DFT results

1. tetragonal (P4mm) BaTiO₃(001) sandwiched between short-circuited Pt(001) electrodes, 17 cation planes thick, ending in BaO, fcc Pt strained to fit the film, abrupt single-domain model, with Ca in place of all the outermost cations at its top interface, polarized away from the top interface, reached by spontaneous reversal from the opposite polarity: RPBE on r2SCAN+rVV10 geometries (remark: the same calculation in HSE06 missed its lab check) electron injection barrier at the electrode from which the polarization points away 0.81 eV, electron SBH at the interface on the head side of the polarization vector 1.00 eV, p-type Schottky barrier with polarisation pointing away from the interface 1.10 eV, hole injection barrier at the electrode to which the polarization points 0.92 eV
2. short-circuited Ru(0001)/Hf₀.₅Zr₀.₅O₂(111)/Ru(0001) capacitor with a polar Pca2_1 film, 6 cation planes thick, ordered alloy, hcp Ru strained to fit the film, abrupt single-domain model, polarization counted from cubic fluorite, with In in place of all the outermost cations and 1/2 O removed for each outermost cation at its top interface, polarized toward the top interface: LDA on r2SCAN+rVV10 geometries (remark: the same calculation in HSE06 missed its lab check) electron injection barrier at the electrode from which the polarization points away 1.57 eV, electron SBH at the interface on the head side of the polarization vector 2.52 eV, p-type Schottky barrier with polarisation pointing away from the interface 2.38 eV, hole injection barrier at the electrode to which the polarization points 1.42 eV
3. short-circuited W(110)/Hf₀.₅Zr₀.₅O₂(001)/W(110) capacitor with a polar Pca2_1 film, thickness 8 cation planes, ordered alloy, bcc W electrodes strained onto the film, abrupt single-domain, P with respect to cubic fluorite, top interface with its first electrode layer replaced by Pt, P directed away from the top: PBEsol on r2SCAN+rVV10 geometries (remark: the same calculation in HSE06 missed its lab check; an electrode reconstructed) electron injection barrier at the electrode from which the polarization points away 1.97 eV, electron SBH at the interface on the head side of the polarization vector 1.78 eV, p-type Schottky barrier with polarisation pointing away from the interface 2.05 eV, hole injection barrier at the electrode to which the polarization points 2.25 eV
4. t-PbZr₀.₅Ti₀.₅O₃(001) (space group P4mm) between Rh-terminated RhAl(001) electrodes in short circuit, 16 cation planes thick, ending in (Zr,Ti)O2 below and PbO above, ordered alloy, CsCl-type RhAl strained to fit the film, abrupt single-domain model, polarized toward the top interface: HSE06 band edges on the r2SCAN+rVV10 line-up (remark: this method missed its lab check; the electrode is strained by up to 5.2%) electron injection barrier at the electrode from which the polarization points away 1.79 eV, electron SBH at the interface on the head side of the polarization vector 1.33 eV, p-type Schottky barrier with polarisation pointing away from the interface 1.74 eV, hole injection barrier at the electrode to which the polarization points 2.21 eV
5. a shorted capacitor of polar (Pca21) Hf0.5Zr0.5O2 (001) between Ta-ended TaN(111) electrodes, 8 cation planes thick, ordered alloy, rock-salt TaN strained to fit the film, abrupt single-domain model, polarization counted from cubic fluorite, with 1/2 O added and 1/2 H added for each outermost cation at its top interface, polarized away from the top interface: PBEsol on r2SCAN+rVV10 geometries (remark: the same calculation in HSE06 missed its lab check; an electrode reconstructed; a band edge may be pinned at the Fermi level) electron injection barrier at the electrode from which the polarization points away 0.20 eV, electron SBH at the interface on the head side of the polarization vector 1.53 eV, p-type Schottky barrier with polarisation pointing away from the interface 3.87 eV, hole injection barrier at the electrode to which the polarization points 2.54 eV
6. orthorhombic (Pca2_1) Hf₀.₅Zr₀.₅O₂(001) ferroelectric capacitor with O-terminated RuO₂(100) electrodes at zero bias, 10 cation planes thick, ordered alloy, rutile RuO2 strained to fit the film, abrupt single-domain model, polarization counted from cubic fluorite: PBEsol with a finer k-mesh on r2SCAN+rVV10 geometries (remark: the same calculation in HSE06 missed its lab check; sensitive to spin) electron injection barrier at the electrode from which the polarization points away 3.10 eV, electron SBH at the interface on the head side of the polarization vector 1.64 eV, p-type Schottky barrier with polarisation pointing away from the interface 0.92 eV, hole injection barrier at the electrode to which the polarization points 2.38 eV
7. short-circuited Mo(110)/Hf₀.₅Zr₀.₅O₂(001)/Mo(110) capacitor with a polar Pca2_1 film, 8 cation planes thick, ordered alloy, bcc Mo strained to fit the film, abrupt single-domain model, polarization counted from cubic fluorite, with Ti in place of all the outermost cations at its top interface, polarized toward the top interface: RPBE on r2SCAN+rVV10 geometries (remark: the same calculation in HSE06 missed its lab check) electron SBH at the interface on the head side of the polarization vector 1.98 eV
8. shorted capacitor of wurtzite Al0.67Sc0.33N (0001) on Mo(110) and under Ru(0001), 8 cation planes thick, ordered alloy with zigzag chains of the rarer cation, bcc Mo and hcp Ru strained to fit the film, abrupt single-domain model, polarized away from the top interface: TASK on r2SCAN+rVV10 geometries (remark: the same calculation in HSE06 missed its lab check) electron injection barrier at the electrode from which the polarization points away 1.98 eV, electron SBH at the interface on the head side of the polarization vector 1.73 eV, p-type Schottky barrier with polarisation pointing away from the interface 1.92 eV, hole injection barrier at the electrode to which the polarization points 2.17 eV
9. a shorted capacitor of wurtzite Al0.67Sc0.33N (0001) between Ti-ended TiN(111) electrodes, 8 cation planes thick, ordered alloy with zigzag chains of the rarer cation, rock-salt TiN strained to fit the film, single domain, with Ga in place of all the outermost cations at its top interface, polarized away from the top interface: HSE06 band edges on the r2SCAN+rVV10 line-up (remark: this method missed its lab check; the electrode is strained by up to 5.6%; an interface reacted; carriers spilled into the film in r2SCAN+rVV10, so barriers and fields reflect a pinned band edge, not the interface) electron injection barrier at the electrode from which the polarization points away -0.42 eV, electron SBH at the interface on the head side of the polarization vector 2.21 eV, p-type Schottky barrier with polarisation pointing away from the interface 4.94 eV, hole injection barrier at the electrode to which the polarization points 2.31 eV
10. tetragonal (P4mm) PbTiO₃(001) sandwiched between short-circuited Au(001) electrodes, monodomain ferroelectric of 16 cation planes, TiO₂ facing the bottom electrode and PbO the top, fcc Au epitaxially strained to it, atomically sharp interfaces, up-polarized after the down state reversed spontaneously: RPBE on r2SCAN+rVV10 geometries (remark: the same calculation in HSE06 missed its lab check; the electrode is strained by up to 5.7%) electron injection barrier at the electrode from which the polarization points away 1.03 eV, electron SBH at the interface on the head side of the polarization vector 0.34 eV, p-type Schottky barrier with polarisation pointing away from the interface 0.70 eV, hole injection barrier at the electrode to which the polarization points 1.39 eV
11. orthorhombic (Pca2_1) Hf₀.₅Zr₀.₅O₂(001) ferroelectric capacitor with N-terminated TiN(111) electrodes at zero bias, 8 cation planes thick, ordered alloy, rock-salt TiN strained to fit the film, abrupt single-domain model, polarization counted from cubic fluorite, with 1 O removed for each outermost cation at its top interface, polarized toward the top interface: HSE06 band edges on the r2SCAN+rVV10 line-up (remark: this method missed its lab check; an electrode reconstructed) electron injection barrier at the electrode from which the polarization points away 1.87 eV, electron SBH at the interface on the head side of the polarization vector 0.98 eV, p-type Schottky barrier with polarisation pointing away from the interface 3.85 eV, hole injection barrier at the electrode to which the polarization points 4.74 eV
12. FE PbZr₀.₅Ti₀.₅O₃ (tetragonal, P4mm, (001) orientation) contacted on both sides by TiN(001) electrodes shorted together, 17 cation planes thick, ending in PbO, ordered alloy, rock-salt TiN strained to fit the film, abrupt single-domain model: HSE06 band edges on the r2SCAN+rVV10 line-up (remark: this method missed its lab check; the electrode is strained by up to 5.5%; sensitive to spin; a band edge is near the Fermi level in r2SCAN+rVV10, so carriers may spill into the film; electrons in the film probably pin an interface's barrier) electron injection barrier at the electrode from which the polarization points away 0.31 eV, electron SBH at the interface on the head side of the polarization vector 0.92 eV, p-type Schottky barrier with polarisation pointing away from the interface 3.22 eV, hole injection barrier at the electrode to which the polarization points 2.61 eV
13. a shorted capacitor of polar (Pca21) Hf0.5Zr0.5O2 (001) between Si-ended CoSi2(001) electrodes, 8 cation planes thick, ordered alloy, fluorite-type CoSi2 strained to fit the film, abrupt single-domain model, polarization counted from cubic fluorite, with 1/2 O added and 1/2 H added for each outermost cation at its top interface, polarized toward the top interface: TASK on r2SCAN+rVV10 geometries (remark: the same calculation in HSE06 missed its lab check; the electrode is strained by up to 5.1%; an electrode reconstructed; electrons in the film probably pin an interface's barrier) electron injection barrier at the electrode from which the polarization points away 1.72 eV, electron SBH at the interface on the head side of the polarization vector 0.48 eV, p-type Schottky barrier with polarisation pointing away from the interface 3.59 eV, hole injection barrier at the electrode to which the polarization points 4.83 eV
14. orthorhombic (Pca2_1) HfO₂(001) ferroelectric capacitor with Ti-terminated TiN(111) electrodes at zero bias, 8 cation planes thick, rock-salt TiN strained to fit the film, abrupt single-domain model, polarization counted from cubic fluorite, with 1 O added for each outermost cation at its top interface, polarized away from the top interface: r2SCAN+rVV10 (remark: the same calculation in HSE06 missed its lab check) electron injection barrier at the electrode from which the polarization points away 1.54 eV, electron SBH at the interface on the head side of the polarization vector 1.30 eV, p-type Schottky barrier with polarisation pointing away from the interface 3.41 eV, hole injection barrier at the electrode to which the polarization points 3.65 eV
15. short-circuited Mo(110)/HfO₂(001)/Mo(110) capacitor with a polar Pca2_1 film, 8 cation planes thick, bcc Mo strained to fit the film, abrupt single-domain model, polarization counted from cubic fluorite, with 1/2 O removed for each outermost cation at its top interface, polarized away from the top interface: PBEsol on r2SCAN+rVV10 geometries (remark: the same calculation in HSE06 missed its lab check) electron injection barrier at the electrode from which the polarization points away 1.44 eV, electron SBH at the interface on the head side of the polarization vector 2.18 eV, p-type Schottky barrier with polarisation pointing away from the interface 2.97 eV, hole injection barrier at the electrode to which the polarization points 2.24 eV
16. shorted capacitor of polar (Pca21) Hf0.5Zr0.5O2 (001) on Ti-ended TiN(111) and under Pd(111), 8 cation planes thick, ordered alloy, rock-salt TiN and fcc Pd strained to fit the film, abrupt single-domain model, polarization counted from cubic fluorite, polarized away from the top interface: RPBE on r2SCAN+rVV10 geometries (remark: the same calculation in HSE06 missed its lab check; the top electrode is strained by up to 5.4%; the film became distorted at an interface) electron injection barrier at the electrode from which the polarization points away 1.92 eV, electron SBH at the interface on the head side of the polarization vector 0.36 eV, p-type Schottky barrier with polarisation pointing away from the interface 2.17 eV, hole injection barrier at the electrode to which the polarization points 3.73 eV